Simulation summary

HSE06 on r2SCAN geometries predicts that an In atom (neighbours O at 2.12, 2.14, 2.22, 2.24, 2.31 and 2.44 Å; nearest metal In at 3.10 Å; 4.93 Å from the defect) at an O vacancy (charge +1; the missing O was bonded to 1 In and 2 Ga; nearest metals Ga at 1.7 Å, Ga at 1.7 Å, In at 2.6 Å, In at 3.6 Å and In at 3.9 Å) in a-InGaO (In:Ga = 1:1) (remark: a learned potential made the glass; this form is never the stable one in HSE06) has a net s spin on the atom (in its PAW sphere) of 0.005 electrons, a net p spin on the atom (in its PAW sphere) of 0.002 electrons and a net d spin on the atom (in its PAW sphere) of 0.001 electrons.
harmonic transition-state theory on optB88-vdW//rev-vdW-DF2 predicts that bond scission in adsorbed SiI3 yielding SiI2* + I* on the Si/Ti-terminated (131) plane of the C54 polymorph of TiSi2 (Miller indices for a < b < c) (remark: the same calculation in rev-vdW-DF2 missed its lab check on barriers; the path may rise further; the barrier may be far too high, as the path may not begin at the reactant's lowest pose; only an estimate, as no saddle converged; further bonds break past the saddle) has a log10 of the forward rate constant in s⁻¹ (200 °C) of 8.7, a log10 of the forward rate constant in s⁻¹ (300 °C) of 9.4, a log10 of the forward rate constant in s⁻¹ (400 °C) of 9.8 and a log10 of the backward rate constant in s⁻¹ (300 °C, per site at unit coverages) of 5.7.